DFT results

CsRbGeCl₃Br [#38] by LDA (remark: doubtful: it includes the strain energy of another functional's geometry) => alloy formation enthalpy from the I4mm parent compounds Cs₂GeCl₃Br and Rb₂GeCl₃Br 2.469 meV atom⁻¹
Cs₃RbGe₂Cl₆Br₂ [#38] by N12-SX (remark: doubtful: it includes the strain energy of another functional's geometry) => alloy formation enthalpy from the I4mm parent compounds Cs₂GeCl₃Br and Rb₂GeCl₃Br -1.360 meV atom⁻¹